DFT (PBEsol) run on BaHfS₃ (barium hafnium sulfide) (Cmmm), substitutional selenium on the sulfur site (6-fold site), substitution level 1/18 finished: substitution energy = 0.5 eV
mBEEF run on In₄GaP₃Sb₂ (F222), substitutional selenium on the antimony site, substitution level 1/6 (remark: doubtful: it includes the strain energy of another functional's geometry) finished: substitution energy = -0.2 eV
optB86b-vdW run on Au₄CuSn₃ (P6̄m2), substitutional cadmium on the copper site, substitution level 1/4 (remark: doubtful: it includes the strain energy of another functional's geometry) finished: substitution energy = -0.9 eV
hybrid DFT (HSE06) run on D022 titanium trialuminide (I4/mmm), substitutional ruthenium on the aluminum site (site 2 of 2), substitution level 1/27 finished: substitution energy = 0.2 eV
PET-OMat-S (machine-learned potential) run on TaAs (I41md), Pb substituting for As, 1 in 18 finished: substitution energy = 3.3 eV
DFT (PBEsol) run on Li₂Sb (P6̄2c), substitutional germanium on the antimony site (11-fold site), substitution level 1/12 (remark: doubtful) finished: substitution energy = 1.2 eV
AM05 run on PbSe₂ (lead diselenide) (I4/mcm), substitutional germanium on the selenium site, substitution level 1/16 finished: substitution energy = 1.2 eV
DFT (r2SCAN) run on RhP3 (Im-3), Ag substituting for Rh, 1 in 8 finished: substitution energy = 4.2 eV
SevenNet-l3i5 (machine-learned potential) run on Hg2Zn4SeTe5 (P3m1), Sb substituting for Zn (site 1 of 4), 1 in 12 finished: substitution energy = 1.4 eV
DFT (r2SCAN) run on Sc₅RhAg₄ (P4/mmm), substitutional titanium on the scandium site (next to 8 Ag), substitution level 1/20 finished: substitution energy = 0.8 eV
DFT (PBEsol) run on Y3TiFe8 (Cm), Al substituting for Fe (site 2 of 4), 1 in 24 (remark: doubtful) finished: substitution energy = -0.5 eV
DFT (r2SCAN) run on Pb₇Se₅Te₂ (C2/m), substitutional indium on the lead site (site 1 of 4), substitution level 1/21 finished: substitution energy = 0.7 eV
DFT (r2SCAN) run on Ba₅SrMg₄ (P4/mmm), substitutional lithium on the magnesium site (site 1 of 2), substitution level 1/16 finished: substitution energy = 0.1 eV
DFT (LDA) run on In₂GaAs₃ (R3), substitutional hafnium on the indium site (site 2 of 2), substitution level 1/8 (remark: doubtful: it includes the strain energy of another functional's geometry) finished: substitution energy = 0.5 eV
SevenNet-0 (machine-learned potential) run on SrCuO₂ (Cmcm), substitutional fluorine on the oxygen site (3-fold site), substitution level 1/16 finished: substitution energy = -0.9 eV
DFT (r2SCAN) run on Ca₂IrRhGe₄ (Amm2), substitutional aluminum on the germanium site (next to 1 Ge, 2 Ir and 1 Rh), substitution level 1/16 finished: substitution energy = -0.5 eV